- SbAsO4 [I41md]: vdW-DF-C09 (remark: doubtful: it includes the strain energy of another functional's geometry) formation enthalpy -1.15 eV per atom
- tetragonal barium ruthenium antimonide BaRu2Sb2 [I4/mmm]: GGA-PBEsol formation enthalpy -0.42 eV per atom
- orthorhombic magnesium cadmium zinc selenide MgCd2Zn2Se5 [Imm2]: GGA-PBEsol formation enthalpy -0.72 eV per atom
- Cs2NaAsCl6 [Fm-3m]: HSE formation enthalpy -1.55 eV per atom
- tetragonal BSi2P [I-42d]: LDA (remark: doubtful: it includes the strain energy of another functional's geometry) formation enthalpy -0.19 eV per atom
- tetragonal magnesium chromium oxide MgCrO4 [I4_1/amd]: GGA-PBEsol formation enthalpy -2.15 eV per atom; vs experiment: MgCrO4 (phase not stated): formation enthalpy = -2.3195 eV/atom (298 K)
- orthorhombic CaHAs [Pnma]: optB86b-vdW formation enthalpy -0.71 eV per atom
- tetragonal zinc gallium tin nitride ZnGa2SnN4 [I-4]: r²SCAN formation enthalpy -0.36 eV per atom
- triclinic Rb2SeSO5 [P1]: r²SCAN formation enthalpy -1.49 eV per atom
- orthorhombic La4Se3S3 [Pmc2_1]: GGA-PBEsol formation enthalpy -2.14 eV per atom
- tetragonal Mg-In-Ga compound Mg5InGa [P4/mmm]: LDA (remark: doubtful: it includes the strain energy of another functional's geometry) formation enthalpy -0.07 eV per atom
- In2SSe2 [R-3m]: r2SCAN+D3(BJ) formation enthalpy -0.70 eV per atom
- orthorhombic Sc-Cr compound Sc5Cr [Cmmm]: LDA (remark: not the ground state; doubtful: it includes the strain energy of another functional's geometry) formation enthalpy 0.23 eV per atom
- monoclinic AlLiTe2O8 [C2/m]: GGA-PBEsol formation enthalpy -1.41 eV per atom
- trigonal Mg-Y-Al-Pb compound MgYAlPb2 [P3m1]: PET-OMat-S (machine-learned potential) formation enthalpy -0.14 eV per atom
- tetragonal Pt-Pd compound Pt5Pd [P4/mmm]: GGA-PBEsol formation enthalpy -0.02 eV per atom
- monoclinic Hf3S4Te2 [C2/m]: LDA (remark: doubtful: it includes the strain energy of another functional's geometry) formation enthalpy -1.35 eV per atom
- tetragonal zirconium titanium tungsten silicide ZrTiW2Si2 [P4mm]: HSE formation enthalpy -0.50 eV per atom
- monoclinic Bi2Ti4SbAs5 [Pm]: LDA formation enthalpy -0.48 eV per atom
- triclinic Sn2SSe3 [P-1]: rev-vdW-DF2 formation enthalpy -0.32 eV per atom
- RbAuSeS [Pmc21]: WC formation enthalpy -0.60 eV per atom
- triclinic Tc2As3P5 [P1]: HSE formation enthalpy -0.39 eV per atom
- rhombohedral Zn4BeS4Te [R3m]: r²SCAN formation enthalpy -0.85 eV per atom
- tetragonal tungsten palladium nickel germanide WPdNi2Ge2 [P4mm]: GGA-PBEsol formation enthalpy -0.18 eV per atom